Task: estimate the r2SCAN+rVV10 result for Pb5GeBr12 in C2/m.
Answer: electrons per atom (filled shells, Br 4p) 5.4 and band centre from the valence band top (filled shells, Br 4p) -1.94 eV

Task: estimate the r2SCAN+rVV10 result for InTeS in Cmcm, orthorhombic.
Answer: electrons per atom (filled shells, In 5s) 1.0, band centre from the Fermi level (filled shells, In 5s) -6.51 eV, electrons per atom (filled shells, In 5p) 1.6, electrons per atom (filled shells, Te 5s) 1.8, band centre from the Fermi level (filled shells, Te 5s) -11.52 eV and electrons per atom (filled shells, Te 5p) 4.1

Task: estimate the r2SCAN+rVV10 result for Na3Pa2NpSe6 in C2/m.
Answer: electrons per atom (filled shells, Pa 6d) 2.5, electrons per atom (filled shells, Pa 5f) 1.8, band centre from the Fermi level (filled shells, Pa 5f) -1.09 eV, electrons per atom (filled shells, Np 6d) 2.0, electrons per atom (filled shells, Np 5f) 4.2 and band centre from the Fermi level (filled shells, Np 5f) -1.37 eV

Q: What does r2SCAN give for Ti₃NbSn₂ in Cmmm, orthorhombic?
A: The electrons per atom (filled shells, Ti 3d) is 2.9, the band centre from the Fermi level (filled shells, Ti 3d) is -1.50 eV, the electrons per atom (filled shells, Nb 4d) is 4.5, the band centre from the Fermi level (filled shells, Nb 4d) is -1.56 eV, the electrons per atom (filled shells, Sn 5s) is 1.3 and the band centre from the Fermi level (filled shells, Sn 5s) is -8.26 eV.

Q: What does r2SCAN give for Fe2Co5AlB2 in P4/mbm?
A: The electrons per atom (filled shells, B 2p) is 2.7 and the band centre from the Fermi level (filled shells, B 2p) is -4.91 eV.

Task: estimate the r2SCAN result for Li₂MnNpS₄ in P2/m, monoclinic.
Answer: electrons per atom (filled shells, Mn 3d) 5.3, band centre from the valence band top (filled shells, Mn 3d) -2.86 eV, electrons per atom (filled shells, Np 6d) 2.4, electrons per atom (filled shells, Np 5f) 3.9, band centre from the valence band top (filled shells, Np 5f) -1.21 eV and electrons per atom (filled shells, S 3p) 4.8

Q: What does r2SCAN give for zircon-type GdVO₄?
A: The electrons per atom (filled shells, Gd 5d) is 1.1, the band centre from the valence band top (filled shells, Gd 5d) is -2.50 eV, the electrons per atom (filled shells, Gd 4f) is 7.1, the band centre from the valence band top (filled shells, Gd 4f) is -1.90 eV, the electrons per atom (filled shells, V 3d) is 2.9 and the band centre from the valence band top (filled shells, V 3d) is -2.95 eV.

Q: What does r2SCAN give for La₄CoCu in P2₁/m, monoclinic?
A: The electrons per atom (filled shells, Cu 3d) is 9.7 and the band centre from the Fermi level (filled shells, Cu 3d) is -3.25 eV.

Q: What does r2SCAN give for La8RuGa2 in C2/m?
A: The electrons per atom (filled shells, Ga 4s) is 1.2, the band centre from the Fermi level (filled shells, Ga 4s) is -5.85 eV, the electrons per atom (filled shells, Ga 4p) is 2.1 and the band centre from the Fermi level (filled shells, Ga 4p) is -1.37 eV.

Task: estimate the r2SCAN result for Mn₂NbGa in P4/mmm, tetragonal.
Answer: electrons per atom (filled shells, Ga 4p) 2.7 and band centre from the Fermi level (filled shells, Ga 4p) -3.21 eV

Q: What does r2SCAN+rVV10 give for C₁₂H₁₀Cl₂N₂ in P1̄, triclinic?
A: The electrons per atom (filled shells, Cl 3p) is 5.0 and the band centre from the valence band top (filled shells, Cl 3p) is -3.36 eV.

Q: What does r2SCAN give for Mg5Zn in P4/mmm?
A: The electrons per atom (filled shells, Zn 3d) is 10 and the band centre from the Fermi level (filled shells, Zn 3d) is -7.69 eV.